First-principles data

With HISS, we obtain for a near-interface Si dangling bond with two O and one Si back-bonds at SiO2 on Si(111) (1.4 Å into the amorphous SiO2 from interface 1, total charge 0, reaction: Si• + HCl → Si-Cl + H) (remark: one path at one site in one model; the released atom ends up bonded, not free; an end point may not be fully relaxed; more than one step, with one saddle converged; not checked against measurements) a back-reaction barrier, Eb,rev of 1.68 eV.